Simulation summary

Within optPBE-vdW, the (110) facet of NiMoTiHf in P4mm (t$_{film}$ = 11.2 Å) is found to have an electronic density of states near the Fermi level (within about 0.2 eV) of 1.142 states/eV per atom.

Within DFT-LDA, VMnRbCl$_6$ in P312 is found to have an electronic density of states near the Fermi level (within about 0.2 eV) of 0.793 states/eV per atom, a spin polarisation near the Fermi level of 100 % and a highest spin moment of any atom of 4.277 Bohr magnetons.

The (110) facet of Ga$_2$ZrHf in I4$_1$md (t$_{film}$ = 6.8 Å) was studied in HISS, where its electronic density of states near the Fermi level (within about 0.2 eV) equals 0.588 states/eV per atom.

Within DFT (PBEsol), Al$_2$Cu$_2$Co$_3$ in R3m is found to have an electronic density of states near the Fermi level (within about 0.2 eV) of 0.826 states/eV per atom, a spin polarisation near the Fermi level of -48.89 % and a highest spin moment of any atom of 1.690 Bohr magnetons.

Zr$_4$Hf$_2$Sc in R$\bar{3}$m was studied in MS1, where its electronic density of states near the Fermi level (within about 0.2 eV) equals 0.939 states/eV per atom.

Within DFT (r2SCAN), the (0001) facet of Ni$_3$Pt$_3$Mo in P6$_3$/m (t$_{film}$ = 8.6 Å) is found to have an electronic density of states near the Fermi level (within about 0.2 eV) of 0.990 states/eV per atom.

Within DFT (PBEsol), the (100) surface of LaPt2Ge in Pnma (11.4 Å film) is found to have an electronic density of states near the Fermi level (within about 0.2 eV) of 0.570 states/eV per atom.

Within DFT-LDA, InTeS$_2$ in R$\bar{3}$m is found to have an electronic density of states near the Fermi level (within about 0.2 eV) of 0.336 states/eV per atom and a mean carrier speed at the Fermi energy of 5.526 10⁵ m/s.